DFT results

We ran DFT (PBEsol) on rhombohedral HfTi₂Cr₂N₅ (space group R3m) (+2.4% biaxial (0001) strain at constant perpendicular cell length) and found that its density of electronic states g(E) within roughly 0.2 eV on either side of the Fermi level is 0.358 states/eV per atom, its near-EF spin polarization is -5.35 %, its highest spin moment of any atom is 2.329 μB, its total energy per atom referenced to zero strain is 20.86 meV/atom and its half-trace of the in-plane stress tensor (compression negative) is 14.32 GPa.
We ran r2SCAN meta-GGA on orthorhombic Ti₄Pd₃Pt (space group Fmm2) and found that its density of electronic states g(E) within roughly 0.2 eV on either side of the Fermi level is 1.013 states/eV per atom.
When Pt3Pd2Cu (space group P-3m1) (at 9 GPa) is calculated with DFT (PBEsol), the density of electronic states g(E) within roughly 0.2 eV on either side of the Fermi level is 1.449 states/eV per atom.
We ran vdW-DF2 on Zr4Pd5In (space group P4/mmm) and found that its density of electronic states g(E) within roughly 0.2 eV on either side of the Fermi level is 1.052 states/eV per atom.
When MgMn2SeTe2 (space group Immm) is calculated with WC (remark: not the ground state), the density of electronic states g(E) within roughly 0.2 eV on either side of the Fermi level is 0.339 states/eV per atom, the near-EF spin polarization is -18.30 % and the highest spin moment of any atom is 4.502 μB.
When cubic CoPt₇ (space group Fm-3m) (-2% biaxial strain parallel to (001)) is calculated with r2SCAN+SOC, the density of electronic states g(E) within roughly 0.2 eV on either side of the Fermi level is 0.988 states/eV per atom, the highest spin moment of any atom is 2.306 μB and the maximum magnitude of the site-projected orbital moment is 0.051 μB.
We ran WC on cubic Ti₃Sn (space group Pm-3m) and found that its density of electronic states g(E) within roughly 0.2 eV on either side of the Fermi level is 1.496 states/eV per atom and its average vF is 1.949 10⁵ m/s.
When orthorhombic RuRhNiCu (space group Cmm2) is calculated with BLYP, the density of electronic states g(E) within roughly 0.2 eV on either side of the Fermi level is 1.396 states/eV per atom and the average vF is 2.715 10⁵ m/s.
When hexagonal VCo₇ (space group P-6m2) is calculated with DFT (PBEsol) (remark: doubtful), the density of electronic states g(E) within roughly 0.2 eV on either side of the Fermi level is 0.966 states/eV per atom, the near-EF spin polarization is -44.08 %, the Hill shear modulus is 124.1 GPa, the aggregate Young's modulus Y (VRH) is 318.6 GPa, the second-order elastic constant C11 is 414.9 GPa and the second-order elastic constant C12 is 183.4 GPa.
We ran DFT (PBEsol) on trigonal SrPb₂As₂ (space group P-3m1) (lattice fixed to that of SrCa₂As₂) and found that its density of electronic states g(E) within roughly 0.2 eV on either side of the Fermi level is 0.357 states/eV per atom, its second-order elastic constant C11 is 37.87 GPa, its second-order elastic constant C12 is 27.42 GPa, its second-order elastic constant C13 is 52.67 GPa, its second-order elastic constant C33 is 27.02 GPa and its second-order elastic constant C44 is 2.22 GPa.
Experimentally, unstrained Co2MnGa (L21, Fm-3m) has an ordered moment of 3 μB (for Mn). We ran r2SCAN meta-GGA on Heusler Co2MnGa (space group Fm-3m) (+2.4% biaxial strain in the (001) plane) and found that its density of electronic states g(E) within roughly 0.2 eV on either side of the Fermi level is 0.634 states/eV per atom, its average vF is 2.244 10⁵ m/s, its near-EF spin polarization is 19.26 % and its highest spin moment of any atom is 2.883 μB.
We ran r2SCAN meta-GGA on monoclinic FeBSi (space group C2/m) and found that its density of electronic states g(E) within roughly 0.2 eV on either side of the Fermi level is 0.171 states/eV per atom, its near-EF spin polarization is -40.60 % and its highest spin moment of any atom is 0.779 μB.
When Au3BiSe4 (space group I-42m) is calculated with DFT (PBEsol), the density of electronic states g(E) within roughly 0.2 eV on either side of the Fermi level is 0.589 states/eV per atom.
We ran LAK on tetragonal CdTa₂Mo (space group P4/mmm) (lattice fixed to that of CdZr₂Mo) and found that its density of electronic states g(E) within roughly 0.2 eV on either side of the Fermi level is 0.445 states/eV per atom.
We ran TPSS on tetragonal Ti₂InGe (space group P4/mmm) and found that its density of electronic states g(E) within roughly 0.2 eV on either side of the Fermi level is 0.496 states/eV per atom and its average vF is 3.931 10⁵ m/s.
We ran DFT (PBEsol) on dhcp Al (space group P6₃/mmc) (+2.25% biaxial strain parallel to (0001)) and found that its density of electronic states g(E) within roughly 0.2 eV on either side of the Fermi level is 0.397 states/eV per atom, its average vF is 12.89 10⁵ m/s, its total energy per atom referenced to zero strain is 7.512 meV/atom and its half-trace of the in-plane stress tensor (compression negative) is 3.068 GPa.
We ran r2SCAN meta-GGA on Ba2MgZnN (space group P4/mmm) and found that its density of electronic states g(E) within roughly 0.2 eV on either side of the Fermi level is 0.648 states/eV per atom, its Hill shear modulus is 22.74 GPa, its aggregate Young's modulus Y (VRH) is 56.94 GPa, its second-order elastic constant C11 is 69.88 GPa, its second-order elastic constant C12 is 16.70 GPa and its second-order elastic constant C13 is 20.05 GPa.
When trigonal NbTi₂Si₂C₅ (space group P3m1) is calculated with DFT (PBEsol), the density of electronic states g(E) within roughly 0.2 eV on either side of the Fermi level is 0.374 states/eV per atom, the Hill shear modulus is 68.50 GPa, the aggregate Young's modulus Y (VRH) is 183.3 GPa, the second-order elastic constant C11 is 324.1 GPa, the second-order elastic constant C12 is 121.3 GPa and the second-order elastic constant C13 is 126.4 GPa.
We ran WC on orthorhombic Zr₆AlCrO₂ (space group Amm2) and found that its density of electronic states g(E) within roughly 0.2 eV on either side of the Fermi level is 0.739 states/eV per atom.
When trigonal HfZrTaSe₆ (space group P3m1) (+0.5% biaxial strain parallel to (0001)) is calculated with r2SCAN+D3(BJ), the density of electronic states g(E) within roughly 0.2 eV on either side of the Fermi level is 0.308 states/eV per atom, the total energy per atom referenced to zero strain is 0.543 meV/atom and the half-trace of the in-plane stress tensor (compression negative) is 0.739 GPa.
We ran r2SCAN meta-GGA on tetragonal Hf₃FeRh₂ (space group P4/mmm) and found that its density of electronic states g(E) within roughly 0.2 eV on either side of the Fermi level is 0.648 states/eV per atom, its near-EF spin polarization is 21.86 % and its highest spin moment of any atom is 1.615 μB.
When tetragonal PtAl₂ (space group I4/mmm) is calculated with r2SCAN+SOC, the density of electronic states g(E) within roughly 0.2 eV on either side of the Fermi level is 0.229 states/eV per atom.
When HfTaW2Si4 (space group Pmmm) is calculated with AM05, the density of electronic states g(E) within roughly 0.2 eV on either side of the Fermi level is 0.543 states/eV per atom.
When tetragonal CaAu₄In₂ (space group I4/mmm) is calculated with TASK, the density of electronic states g(E) within roughly 0.2 eV on either side of the Fermi level is 0.237 states/eV per atom.
When MgPtNiIn (space group F-43m) is calculated with r2SCAN-L, the density of electronic states g(E) within roughly 0.2 eV on either side of the Fermi level is 0.521 states/eV per atom and the average vF is 6.627 10⁵ m/s.
When GdO2 (space group P42/mnm) is calculated with r2SCAN meta-GGA, the density of electronic states g(E) within roughly 0.2 eV on either side of the Fermi level is 0.844 states/eV per atom, the near-EF spin polarization is 100 %, the highest spin moment of any atom is 6.798 μB and the relative total energy (C2/m phase taken as zero) is 434.3 meV/atom.
When orthorhombic La₄Ag₅Au (space group Amm2) is calculated with PBEsol+D3(BJ), the density of electronic states g(E) within roughly 0.2 eV on either side of the Fermi level is 0.884 states/eV per atom.
We ran MS-B86bl on hexagonal C40 TiSi₂ (+2% biaxial strain parallel to (10-10)) and found that its density of electronic states g(E) within roughly 0.2 eV on either side of the Fermi level is 0.395 states/eV per atom.
When orthorhombic W₃TaB₄ (space group Amm2) (+3% biaxial (100) strain at constant perpendicular cell length) is calculated with BEEF-vdW, the density of electronic states g(E) within roughly 0.2 eV on either side of the Fermi level is 0.357 states/eV per atom.
When orthorhombic W₂Mo (space group Cmcm) is calculated with DFT (PBEsol), the density of electronic states g(E) within roughly 0.2 eV on either side of the Fermi level is 0.508 states/eV per atom.
We ran r2SCAN meta-GGA on orthorhombic Fe₂Pd₃Pt₂Ni (space group Amm2) (lattice fixed to that of Fe₂Co₃Pt₂Ni) and found that its density of electronic states g(E) within roughly 0.2 eV on either side of the Fermi level is 0.619 states/eV per atom, its near-EF spin polarization is -31.62 % and its highest spin moment of any atom is 3.114 μB.
When Mo3Al3Co2 (space group Pmm2) is calculated with DFT (PBEsol), the density of electronic states g(E) within roughly 0.2 eV on either side of the Fermi level is 0.892 states/eV per atom, the near-EF spin polarization is -7.54 % and the highest spin moment of any atom is 0.248 μB.